Crystal  Symmetry  System  Theory  Remark  Result  measured
D022 Al3Ti  -  (101)-oriented surface, top layer Al, then Al and Ti  DFT-r2SCAN  -  workfunction 4.03 eV  -
CoGa0.5Zr0.5  Pm-3m  random alloy  DFT-r2SCAN  -  alloy formation energy relative to the end members -7.9 meV per atom; alloy interaction parameter -0.063 eV per shared site; total spin moment per atom 0.34 μ_B/atom; density ρ 8.25 g/cm³; excess volume relative to Vegard's law 0.6 %  -
chalcopyrite CdGeP2  I-42d  In on Cd's site  r²SCAN with HSE06 band edges  -  transition level ε(0/+1) measured from the VBM 1.66 eV; transition level ε(0/+1) measured down from the CBM 0.01 eV  CdGeP2 (I-42d): defect level below the conduction band 0.25 eV (for In, 2.4 to 300 K, donor, transport)
zinc-blende ZnTe  -  V_Zn-mediated Al_Zn diffusion, q = -1  CCSD(T) embedded in RPA+  this method missed its lab check  E_m (3D) 1.43 eV  -
orthorhombic perovskite HfSrO3  Pnma  Li substitutional on Sr  DFT-HSE06  further charges may be stable  transition level ε(-1/+1) measured from the VBM 0.79 eV; transition level ε(-1/+1) measured down from the CBM 5.07 eV  -
bixbyite In2O3  Ia-3  F on O's site next to Mo on In's site  DFT-r2SCAN  -  lowest total energy found for defects 3.83 Å apart minus that of the nearest pair in the +4 charge state -0.17 eV; lowest total energy found for defects 4.03 Å apart minus that of the nearest pair in the +4 charge state -0.26 eV; lowest total energy found for defects 4.28 Å apart minus that of the nearest pair in the +4 charge state -0.31 eV; lowest total energy found for defects 4.3 Å apart minus that of the nearest pair in the +4 charge state -0.33 eV; lowest total energy found for defects 4.31 Å apart minus that of the nearest pair in the +4 charge state -0.24 eV; lowest total energy found for defects 4.34 Å apart minus that of the nearest pair in the +4 charge state -0.16 eV  -
diamond cubic Si  Fd-3m  substitutional Y  r²SCAN with HSE06 band edges  -  luminescence band width at 300 K for capture of a hole by the defect with charge -1 0.26 eV  -
HoOF  R-3m  (10-11)-oriented surface, top layer F, then Ho  DFT-r2SCAN  -  surface energy σ 1.16 J m⁻²  -
CaNiZnSi2  I-4m2  (112) surface, ending in Si over CaNiZn  DFT-r2SCAN  -  out-of-plane displacement of outer silicon atoms (positive away from the slab centre) 0.03 angstrom  -
Ti4Ag2O9  C2/m  O vacancy, Wyckoff position 4i (0.48, 0, 0.14)  DFT-HSE06  -  transition level ε(0/+2) measured from the VBM 1.72 eV; transition level ε(0/+2) measured down from the CBM 1.46 eV; transition level ε(-1/0) measured from the VBM 2.53 eV; transition level ε(-1/0) measured down from the CBM 0.64 eV  -
CsTaP2O8  C2/m  (101)-oriented surface, top layer O, then O and 2 O, from the bulk band edges  DFT-r2SCAN  -  electron affinity (EA) 3.99 eV  -
4H-SiC  P63mc  S on C's site next to Si on C's site  DFT-r2SCAN  -  binding energy of the complex ((S_C–Si_C)^{••} formed from S_C^{••} + Si_C^{×}, energy cost of separating the pair) -0.02 eV; binding energy of the complex ((S_C–Si_C)^{•} formed from S_C^{•} + Si_C^{×}, energy cost of separating the pair) -0.03 eV; binding energy of the complex ((S_C–Si_C)^{×} formed from S_C^{×} + Si_C^{×}, energy cost of separating the pair) -0.02 eV  -
YTiSi  P4/nmm  (001) surface, ending in Y over Si  DFT-r2SCAN  -  out-of-plane displacement of outer yttrium atoms (positive away from the slab centre) -0.08 angstrom  -
β-Li3TaO4  C2/c  Ta on Li's site, site 8f at 0.04 0.1 0.13, in the growth that favours it most  r²SCAN with HSE06 band edges  further charges may be stable  formation energy E_f of the defect with charge -2 for a Fermi level at the top of the valence band 13.33 eV; formation energy E_f of the defect with charge -3 for a Fermi level at the top of the valence band 19.00 eV; formation energy E_f of the defect with charge -4 for a Fermi level at the top of the valence band 24.85 eV  -
GeSi3  P-4m2  As substitutional on Ge, growth conditions giving the lowest defect formation energy  r²SCAN with HSE06 band edges  -  formation energy E_f of the defect with charge +1 for a Fermi level at the top of the valence band -0.13 eV; formation energy E_f of the defect with charge 0 for a Fermi level at the top of the valence band 0.76 eV  -
Mo2MgO7  P2_1/c  (001)-oriented surface, top layer O, then O and MgO2  DFT-r2SCAN  -  out-of-plane displacement of outer oxygen atoms (positive away from the slab centre) -0.25 angstrom  -
AgK2As3Se6  P2_1/c  N substitutional on Se, at (0.22, 0.09, 0.92) on a 4e lattice site  r²SCAN+rVV10 with HSE06 band edges  -  unpaired-spin count for q = 0 1; unpaired-spin count for q = -1 0.00  -
AlZr3N  Cmcm  (130)-oriented surface, top layer Al, then 3 Zr  DFT-r2SCAN  -  workfunction 3.73 eV  -
Al4GeO8  C2/m  Ga substitutional on Ge  r²SCAN with HSE06 band edges  further charges may be stable  unpaired-spin count for q = 0 1; unpaired-spin count for q = -1 0.00  -
BaTeS3  Pnma  N substitutional on S, 8d site (0.12, 0.51, 0.84), growth conditions most favorable to the defect  r²SCAN+rVV10 with HSE06 band edges  -  formation energy E_f of the defect with charge +3 for a Fermi level at the top of the valence band 2.00 eV; formation energy E_f of the defect with charge +2 for a Fermi level at the top of the valence band 2.13 eV; formation energy E_f of the defect with charge 0 for a Fermi level at the top of the valence band 3.75 eV; formation energy E_f of the defect with charge -1 for a Fermi level at the top of the valence band 4.83 eV  -
dolomite-type CaCoC2O6  -  (0001)-oriented surface, top layer half a layer of Co, then CO3, from the bulk band edges  r²SCAN+U  -  ionisation energy 6.37 eV  -
AgPt4Sr  F-43m  (111)-oriented surface, top layer Ag, then 3 Pt  DFT-r2SCAN  -  workfunction 4.40 eV  -
W2CuLaO8  P-1  (10-1)-oriented surface, top layer O, then O  DFT-r2SCAN  -  out-of-plane displacement of outer oxygen atoms (positive away from the slab centre) 0.08 angstrom  -
β-SrCN2  -  P substitutional on N  r²SCAN with HSE06 band edges  -  transition level ε(0/+1) measured from the VBM 1.04 eV; transition level ε(0/+1) measured down from the CBM 3.34 eV  -
orthorhombic GeS  Pnma  S vacancy, growth conditions giving the lowest defect formation energy  r²SCAN+rVV10 with HSE06 band edges  further charges may be stable  formation energy E_f of the defect with charge +2 for a Fermi level at the top of the valence band 0.98 eV; formation energy E_f of the defect with charge +1 for a Fermi level at the top of the valence band 1.33 eV; formation energy E_f of the defect with charge 0 for a Fermi level at the top of the valence band 1.83 eV; formation energy E_f of the defect with charge -1 for a Fermi level at the top of the valence band 2.83 eV; formation energy E_f of the defect with charge -2 for a Fermi level at the top of the valence band 3.98 eV  -
BaNi2(PO4)2  R-3  (01-12) surface, ending in O over Ni  r²SCAN+U  -  calculated surface band gap 3.02 eV  -
cubic Y2O3  Ia-3  Ca-vacancy pair (Ca_Y–V_Y)  DFT-HSE06  Ca_Y–v_Y(+2) can rearrange into a lower defect; the host may rearrange around Ca_Y–v_Y(+2); the host may rearrange around v_Y(+2); a lower state of v_Y(+2) may be missing  binding energy of the complex ((Ca_Y–V_Y)^{••} formed from Ca_Y^{×} + V_Y^{••}, energy cost of separating the pair) 0.46 eV  -
B2 SrS  -  (111)-oriented surface, top layer half a layer of Sr, then S  DFT-r2SCAN  -  surface energy σ 0.54 J m⁻²  -
Cu3La3Sb4  I-43d  La interstitial  r²SCAN with HSE06 band edges  further charges may be stable  transition level ε(+3/+4) measured from the VBM 0.30 eV; transition level ε(+3/+4) measured down from the CBM 0.24 eV; transition level ε(+2/+3) measured from the VBM 0.46 eV; transition level ε(+2/+3) measured down from the CBM 0.08 eV  -
Sn2H3CPO3Cl2  P-1  (001)-oriented surface, top layer Cl, then Sn, from the bulk band edges  r²SCAN+rVV10  -  electron affinity (EA) 3.61 eV  -
LaAgSe2O8  P-1  (010)-oriented surface, top layer O, then O and AgO  DFT-r2SCAN  -  position of filled surface states above the valence band edge 0.24 eV; direction-averaged surface stress (tensile positive) 1.0 N/m  -
BeS0.246Se0.754  F-43m  random alloy  DFT-r2SCAN  -  average Be–S nearest-neighbor distance 2.14 angstrom; average Be–Se nearest-neighbor distance 2.23 angstrom  -